First-principles data

r2SCAN ΔSCF gives an In atom (neighbours O at 2.07, 2.14, 2.17 and 2.30 Å; H at 1.82 Å; nearest metal Ga at 2.96 Å; 1.82 Å from the defect) at an O vacancy holding one H (charge +1; as H on metal; the missing O was bonded to 2 In and 1 Ga; nearest metals In at 2.1 Å, In at 2.2 Å, Ga at 2.9 Å, Zn at 3.8 Å and Zn at 4.1 Å) in low-density amorphous structure of InGaZnO$_4$ at 5.53 grams per cubic centimetre (remark: not checked against measurements; a learned potential made the glass; without the cell's charged background, about 0.2 eV higher per unit of positive charge) a core-level In 3d binding-energy shift (relative to its element's mean in the defect-free film) of 0.57 eV.